Calculated properties

BaEuCu$_2$Sb$_2$ [P$\bar{3}$m1, No. 164] | HSE06 | computed band gap 0.00 eV
Cu$_8$Al$_2$Si [C2/m, No. 12] | r2SCAN | real part ε$_1$ of the complex permittivity for 633 nm light -8.3 | ε$_2$ at 633 nm 12
Ca$_3$Ni$_2$Ge$_7$ [Cmmm, No. 65] | r2SCAN | ρ × λ (worst axis) 28.0 ×10⁻¹⁶ Ω m²
La$_2$ScAu$_3$Ga$_4$ [P$\bar{4}$m2, No. 115] | r2SCAN | Fermi-level DOS projected onto La 5d orbitals (per eV per La atom) 0.65 | Fermi-level DOS projected onto La 4f orbitals (per eV per La atom) 0.10 | Fermi-level DOS projected onto Sc 3d orbitals (per eV per Sc atom) 0.90 | Fermi-level DOS projected onto Au 5d orbitals (per eV per Au atom) 0.11 | Fermi-level DOS projected onto Ga 4s orbitals (per eV per Ga atom) 0.030 | Fermi-level DOS projected onto Ga 4p orbitals (per eV per Ga atom) 0.51
ErIrGe$_2$ [Immm, No. 71], iridium-193 Mössbauer spectra | r2SCAN | Ir isomer shift δ (vs. Ir metal) 0.22 mm/s
La$_2$MgZn$_3$Ga$_4$ [P$\bar{4}$m2, No. 115] | r2SCAN | Fermi-level DOS projected onto La 5d orbitals (per eV per La atom) 0.53 | Fermi-level DOS projected onto La 4f orbitals (per eV per La atom) 0.079 | Fermi-level DOS projected onto Zn 3d orbitals (per eV per Zn atom) 0.014 | Fermi-level DOS projected onto Ga 4s orbitals (per eV per Ga atom) 0.030 | Fermi-level DOS projected onto Ga 4p orbitals (per eV per Ga atom) 0.35
NaAc2WO6 [R-3] | r2SCAN+U | μ_W 0.43 Bohr magnetons
W$_2$Mo [Fmmm, No. 69] | r2SCAN | σ$_{abs}$/V for a small spherical nanoparticle in water at λ = 400–700 nm 9.7 μm²/μm³ | σ$_{abs}$/V for a small spherical nanoparticle in water at λ = 700–1350 nm 5.3 μm²/μm³
Zr$_3$Co$_8$Au [P3m1, No. 156] | r2SCAN | computed band gap 0.00 eV
Cs2TiBr4F2 [C2/m] | r2SCAN+rVV10 | electron effective mass for density of states calculations 8.7 mₑ | effective density of states in the conduction band at 300 K 6.4e+20 cm^-3 | ΔE to next CB 0.61 eV | hole effective mass 2.3 mₑ | valence band DOS mass 4.8 mₑ | effective density of states for holes at T = 300 K 2.6e+20 cm^-3
Cu$_6$Ga$_6$Sn [Immm, No. 71] | r2SCAN | DOS at E$_F$ with SOC 0.30 per eV per atom
Y$_4$C$_2$TeSe [P$\bar{6}$m2, No. 187] | r2SCAN | electric field gradient V$_{zz}$ at C 0.33 ×10²¹ V/m² | C quadrupolar asymmetry parameter η$_Q$ 0.00 | electric field gradient V$_{zz}$ at Te 10.9 ×10²¹ V/m² | Te quadrupolar asymmetry parameter η$_Q$ 0.00 | electric field gradient V$_{zz}$ at Se 4.22 ×10²¹ V/m² | Se quadrupolar asymmetry parameter η$_Q$ 0.00